Co₃Ni(100) slab in Pmmn, t_film = 4.0 Å; PBEsol+DMFT; largest lasting moment of a d shell in the paramagnet: 1.093 μB; largest instantaneous moment of a d shell: 1.706 μB; mass enhancement of the quasiparticles: 2.763
La₃RhAl₃Sn₂(10-10) slab in P-62m, t_film = 6.4 Å; optPBE-vdW (remark: doubtful: it includes the strain energy of another functional's geometry); surface energy: 0.90 J/m²
Cs₂NaMnH₆(11-20) slab in P-3m1, t_film = 6.2 Å; HSE06; calculated band gap: 1.66 eV
ScGaAl(010) slab in Pnma, t_film = 8.1 Å; LDA; density of states within about 0.2 eV of the Fermi level: 0.686 states/eV per atom
InSnBr₃(11-20) slab in R-3, t_film = 7.8 Å; PBEsol; mean distance to the nearest neighbour: 2.799 Å; distance between the film's outermost nuclei: 6.014 Å; shortest distance between two atoms: 2.711 Å
AlSb(010) slab in Cm, t_film = 6.4 Å; WC; work function: 3.91 eV; vs observed: AlSb (zincblende, F-43m): work function 4.86 eV
Mg₄CuO₅ in I4/mmm; r2SCAN; calculated band gap: 0.00 eV
ordered Mg₀.₂₅Cd₀.₇₅Te₀.₅Se₀.₅ in Cmm2; r2SCAN; hole mass (harmonic mean over directions): 0.302 m_e; shear modulus (Hill average): 14.75 GPa; Young's modulus (Hill average): 39.88 GPa; energy of mixing from MgCd3Te4 and MgCd3Se4 in the P-43m structure: 15.49 meV/atom; Poisson's ratio (Hill average): 0.352; longitudinal speed of sound in a polycrystal: 3.553 km/s
Sr3CaAl8 in R3m, Ba substituting for Sr (next to 12 Al, 3 Ca and 1 Sr), 1 in 12; r²SCAN+SOC (remark: doubtful); substitution energy: 0.31 eV
ordered Mg₀.₄Zn₀.₆S₀.₂Se₀.₈(11-20) slab in R3m, t_film = 6.0 Å; HSE06; calculated smallest direct gap: 3.270 eV
Mg2Si2PAs3 in C2; PBEsol; calculated widest gap near the Fermi level: 1.054 eV; calculated gap between filled and empty levels: 1.054 eV
Zr5Sb3 in P63/mcm, neutral Sb-on-Zr antisite (5-fold site), 48-atom cell; r2SCAN; density of states within about 0.4 eV of the Fermi level: 0.656 states/eV per atom